1. orthorhombic Pca2_1 HfO2 with Y and Sc on 6.25% and 6.25% of the cation sites and compensating V_O on 3.12% of the O sites, stress-free cell, one SQS of composition Hf28Y2Sc2O62, uniform +P to -P reversal, polar ↔ spacer layers: r2SCAN+rVV10 mean travel of the anions relative to the cations 0.501 Å, effective charge of an anion over its travel -1.95 e
2. polar orthorhombic (Pca21) HfO2 with Ce on 6.25% of the cation sites, (111) epitaxial film, biaxial strain of -2%, alloy modelled by one Hf30Ce2O64 SQS, spatially uniform switching by oxygen transit through the metal planes, via Pbcm: r2SCAN+rVV10 mean travel of the anions relative to the cations 0.676 Å, effective charge of an anion over its travel -2.05 e
3. orthorhombic Pca2_1 ZrO2 with Y and Ga on 3.12% and 3.12% of the cation sites and compensating V_O on 1.56% of the O sites, zero stress, single Zr30YGaO63 SQS, homogeneous polarization switching via the tetragonal phase: r2SCAN+rVV10 mean travel of the anions relative to the cations 0.454 Å, effective charge of an anion over its travel -1.99 e
4. polar orthorhombic (Pca21) ZrO2 with La on 6.25% of the cation sites and compensating vacancies on 1.56% of the O sites, with the dopants filling adjacent cation planes in turn, normal to the polar phase's c axis, stress-free, Zr30La2O63 cell, uniform polarization reversal with the polar and spacer layers swapping roles: r2SCAN+rVV10 mean travel of the anions relative to the cations 0.555 Å, effective charge of an anion over its travel -1.97 e
5. wurtzite Al0.83Sc0.17N with Lu on 8.33% of the cation sites, stress-free, one quasi-random Al36Sc8Lu4N48 cell, uniform polarization reversal through the layered hexagonal structure: r2SCAN+rVV10 mean travel of the anions relative to the cations 1.097 Å, effective charge of an anion over its travel -3.00 e
6. Pca2₁ ZrO2 with La on 6.25% and Ta on 6.25% of the cation sites, zero stress, single Zr28La2Ta2O64 SQS, homogeneous polarization switching via the tetragonal phase: r2SCAN+rVV10 mean travel of the anions relative to the cations 0.559 Å, effective charge of an anion over its travel -1.97 e
7. Pca2₁ ZrO2 with 6.25% Y on cation sites, compensated by vacancies on 1.56% of O sites, biaxially strained (+1%) (001) film, single Zr30Y2O63 SQS, coherent polarization reversal through the tetragonal structure: r2SCAN+rVV10 (remark: the tetragonal structure is no minimum here, so the path may pass by others) mean travel of the anions relative to the cations 0.511 Å, effective charge of an anion over its travel -1.93 e
8. polar orthorhombic (Pca21) Hf0.5Zr0.5O2 with Ti on 12.5% of the cation sites, stress-free, one quasi-random Hf14Zr14Ti4O64 cell, uniform polarization reversal with the polar and spacer layers swapping roles: r2SCAN+rVV10 mean travel of the anions relative to the cations 0.549 Å, effective charge of an anion over its travel -1.96 e
9. noncentrosymmetric orthorhombic Pca2₁ polymorph of Hf0.5Zr0.5O2, (001) epitaxial film, biaxial strain of +2%, alloy modelled by one Hf16Zr16O64 SQS, spatially uniform switching by oxygen transit through the metal planes, via Pbcm: r2SCAN+rVV10 mean travel of the anions relative to the cations 0.723 Å, effective charge of an anion over its travel -2.09 e
10. La-doped polar orthorhombic (Pca2_1) ZrO2 with La on 6.25% of cation sites, compensating vacancies on 1.56% and uncompensated vacancies on 1.56% of the O sites, zero stress, single Zr30La2O62 SQS, homogeneous polarization switching via the tetragonal phase: r2SCAN+rVV10 (remark: an electronic state is unsure) mean travel of the anions relative to the cations 0.482 Å, effective charge of an anion over its travel -1.90 e
11. orthorhombic Pca2_1 Hf0.5Zr0.5O2 with Al and Ge on 12.5% and 6.25% of the cation sites and compensating V_O on 3.12% of the O sites, stress-free cell, one SQS of composition Hf13Zr13Al4Ge2O62, uniform +P to -P reversal, polar ↔ spacer layers: r2SCAN+rVV10 (remark: the polar phase is strongly distorted) mean travel of the anions relative to the cations 0.387 Å, effective charge of an anion over its travel -1.93 e
12. Pca2₁ ZrO2 with 3.12% Mg on cation sites, compensated by vacancies on 1.56% of O sites, biaxially strained (0%) (001) film, single Zr31MgO63 SQS, coherent polarization reversal through the tetragonal structure: r2SCAN+rVV10 mean travel of the anions relative to the cations 0.539 Å, effective charge of an anion over its travel -1.97 e
13. polar orthorhombic (Pca21) Hf0.5Zr0.5O2 with Fe on 12.5% of the cation sites and compensating vacancies on 3.12% of the O sites, stress-free, one quasi-random Hf14Zr14Fe4O62 cell, uniform polarization reversal with the polar and spacer layers swapping roles: r2SCAN+rVV10 (remark: an electronic state is unsure) mean travel of the anions relative to the cations 0.492 Å, effective charge of an anion over its travel -1.94 e
14. polar orthorhombic (Pca21) HfO2 with Al on 12.5% of the cation sites and compensating vacancies on 3.12% of the O sites, with the dopants clustered on neighbouring sites, stress-free, Hf28Al4O62 cell, uniform polarization reversal through the tetragonal structure: r2SCAN+rVV10 (remark: the tetragonal structure is distorted) mean travel of the anions relative to the cations 0.444 Å, effective charge of an anion over its travel -1.92 e
15. wurtzite GaN with Zn on 12.5% of the cation sites and Ti on 12.5% of the cation sites, stress-free, one quasi-random Ga36Zn6Ti6N48 cell, uniform polarization reversal through the layered hexagonal structure: r2SCAN+rVV10 mean travel of the anions relative to the cations 1.254 Å, effective charge of an anion over its travel -3.00 e
16. Pca2₁ ZrO2 with 6.25% Al on cation sites, compensated by vacancies on 1.56% of O sites, ε = 0% (biaxial), (111) film, Zr30Al2O63 SQS supercell, uniform P reversal, spacer and polar layers trading places: r2SCAN+rVV10 mean travel of the anions relative to the cations 0.421 Å, effective charge of an anion over its travel -1.97 e
17. Pca2₁ ZrO2 with 12.5% Yb on cation sites, compensated by vacancies on 3.12% of O sites, zero stress, single Zr28Yb4O62 SQS, homogeneous polarization switching via the tetragonal phase: r2SCAN+rVV10 mean travel of the anions relative to the cations 0.399 Å, effective charge of an anion over its travel -2.00 e
18. Nb- and N-doped o-HfO2 (Pca2₁), Nb on 6.25% of cation sites and N on 3.12% of anion sites, stress-free cell, one SQS of composition Hf30Nb2O62N2, uniform +P to -P reversal, polar ↔ spacer layers: r2SCAN+rVV10 mean travel of the anions relative to the cations 0.572 Å, effective charge of an anion over its travel -1.98 e
19. Pca2₁ HfO2 with 3.12% Cd on cation sites, compensated by vacancies on 1.56% of O sites, stress-free cell, one SQS of composition Hf31CdO63, uniform +P to -P reversal, polar ↔ spacer layers: r2SCAN+rVV10 mean travel of the anions relative to the cations 0.553 Å, effective charge of an anion over its travel -1.95 e
20. Pca2₁ ZrO2 with Y on 12.5% and Ta on 12.5% of the cation sites, stress-free cell, one SQS of composition Zr24Y4Ta4O64, uniform +P to -P reversal, polar ↔ spacer layers: r2SCAN+rVV10 mean travel of the anions relative to the cations 0.566 Å, effective charge of an anion over its travel -1.97 e
21. Pca2₁ HfO2 with 3.12% Co on cation sites, compensated by vacancies on 1.56% of O sites, stress-free cell, one SQS of composition Hf31CoO63, uniform +P to -P reversal, polar ↔ spacer layers: r2SCAN+rVV10 mean travel of the anions relative to the cations 0.553 Å, effective charge of an anion over its travel -1.95 e
22. Pca2₁ HfO2 with 3.12% Ba on cation sites, compensated by vacancies on 1.56% of O sites, biaxially strained (-1%) (111) film, single Hf31BaO63 SQS, coherent polarization reversal through the tetragonal structure: r2SCAN+rVV10 mean travel of the anions relative to the cations 0.545 Å, effective charge of an anion over its travel -1.95 e
23. orthorhombic Pca2_1 Hf0.5Zr0.5O2 with Al and Ce on 6.25% and 3.12% of the cation sites and compensating V_O on 1.56% of the O sites, stress-free cell, one SQS of composition Zr15Hf14Al2CeO63, uniform +P to -P reversal, polar ↔ spacer layers: r2SCAN+rVV10 mean travel of the anions relative to the cations 0.504 Å, effective charge of an anion over its travel -1.96 e
24. Pca2₁ HfO2 with In on 12.5% and Nb on 12.5% of the cation sites, σ = 0, Hf24In4Nb4O64 SQS (one configuration), homogeneous P reversal through Pbcm, O anions traversing the metal planes: r2SCAN+rVV10 mean travel of the anions relative to the cations 0.693 Å, effective charge of an anion over its travel -2.03 e